Calculated properties

clean (111) surface of copper, surface Cu atom (bonded to 9 Cu, and to Ga of the adsorbate; level with the adsorbate-free surface's top heavy atom; one of 3 alike) beside reacted GaBr3 (split into BrGa (on Cu) and 2 × Br (on Cu)), coverage = 1.14/nm2 by r²SCAN+rVV10 (remark: other products may be lower) => shortest Cu–Cu bond 2.47 Å, length of the longest copper–copper bond 2.55 Å, Cu–Ga bond length to the adsorbate 2.39 Å